DFT results

r²SCAN+rVV10 run on rutile TiO2 with 2 La_Ti and 1 V_O per 8-f.u. cell, lowest-energy configuration found, (110) film under +2% biaxial strain, space group P1, ideal rutile axes with a ≤ b (remark: not checked against measurements; the rutile cell is partly reconstructed; for one orientation of the dopants; undoped rutile TiO2 comes out much too soft; includes local shifts around the defects) finished: average Ti polar off-centering along a = 0.027 Å, average b-axis polar displacement of titanium atoms = 0.022 Å, average polar shift of Ti in the c direction = 0.074 Å, ionic polarisation (point-charge model, formal valences) = 11.4 μC/cm²
PBEsol run on (111) SrTiO3/BaZrO3 perovskite SL, 3/1 cation-plane stacking, zero stress, P1 symmetry, pseudocubic a ≤ b ≤ c (remark: not checked against measurements; functionals disagree on how polar it is; its symmetry isn't settled; omits the quantum motion that keeps real SrTiO3 non-polar) finished: average Ti polar off-centering along a = 0.028 Å, average b-axis polar displacement of titanium atoms = 0.034 Å, average polar shift of Ti in the c direction = 0.030 Å